DFT results

When the gas-phase dissociative ionization e⁻ + SnMeF2 → SnF2⁺ + CH3 + 2 e⁻ is calculated with B2GP-PLYP-D3(BJ)//ωB97X-D3(BJ) (remark: not checked against measurements), the thermochemical threshold Eth(0 K) is 11.80 eV.

We ran B2GP-PLYP-D3(BJ)//ωB97X-D3(BJ) on electron-impact cracking of Se(SiH3)Cl gas to Se(SiH3)⁺ + Cl + 2e⁻ (remark: not checked against measurements) and found that its thermochemical threshold Eth(0 K) is 11.51 eV.

We ran ωB97M-V//ωB97X-D3(BJ) on the O-loss channel forming MoO⁻ in DEA to gaseous MoO2 (remark: not checked against measurements; a ground state's spin is unsure) and found that its thermochemical threshold Eth(0 K) is 5.07 eV.

When the electron-impact fragmentation of ZrCl4(OH2) gas into the anion ZrCl4⁻ and the cation H2O⁺ is calculated with PBE0-D3(BJ)//ωB97X-D3(BJ) (remark: not checked against measurements), the thermochemical threshold Eth(0 K) is 11.40 eV.